Simulation summary

crystal & symmetry & case & theory & remark & calculated band gap [eV] & lab value \\
\hline
trigonal ordered In$_{0.25}$Al$_{0.75}$Sb & P3m1 & (11$\bar{2}$0) in-plane biaxial strain of +1% & HSE & - & 1.2 & - \\
V4CrW & P2/m & - & GGA-PBEsol & - & 0.0 & - \\
rhombohedral RbErTe$_2$ & R$\bar{3}$m & in the KErTe$_2$ lattice & PBEsol+SOC & - & 0.0 & - \\
tetragonal BaCaMg & I4mm & under biaxial strain of +2% in the (110) plane, other dimensions fixed & r²SCAN+D3(BJ)-ATM & - & 0.0 & - \\
orthorhombic BaPtInSn$_2$ & Imm2 & (001) in-plane biaxial strain of -0.8% & HSE & - & 0.0 & - \\
triclinic Mo$_2$S$_2$SeTe & P1 & - & rVV10 & doubtful: it relaxed to a cell whose proportions differ from the given one's by over 8% & 0.6 & - \\
tetragonal GdAu$_2$Si$_2$ & I4/mmm & - & HSE & - & 0.0 & - \\
orthorhombic MnFeNiGa & Imm2 & - & SCAN+rVV10 & - & 0.0 & - \\
trigonal SnMn$_2$S$_6$ & P$\bar{3}$m1 & in the TiMn$_2$S$_6$ lattice & PBEsol+DMFT & - & 0.7 & - \\
trigonal Cu$_2$In$_3$ & P$\bar{3}$m1 & in the Pd$_2$In$_3$ lattice & WC & - & 0.0 & - \\
zinc blende CdTe & F$\bar{4}$3m & shear strain of +1.5% between the [001] and [110] directions & r²SCAN & - & 1.1 & unstrained CdTe (F-43m): band gap = 1.45 eV (298 K) \\
monoclinic LaY$_3$Pd$_4$O$_{10}$ & Pm & - & DD-RSH-CAM+SOC & - & 3.9 & - \\
cubic ordered ZnSe$_{0.75}$S$_{0.25}$ & P$\bar{4}$3m & - & B1WC & - & 2.4 & - \\
hexagonal Pd$_2$CdZn$_6$ & P$\bar{6}$2m & - & HSEsol+SOC & - & 0.0 & - \\
CdTl4P4S & R3m & at 0.5 GPa & HSE & - & 0.0 & - \\
monoclinic AgHBrI & Pm & - & DD-RSH-CAM & - & 2.9 & - \\